ZnCPN (Fdd2); BLYP (remark: doubtful: it includes the strain energy of another functional's geometry); energy of mixing from ZnCN2 and ZnCP2 in the I-42d structure 34.16 meV/atom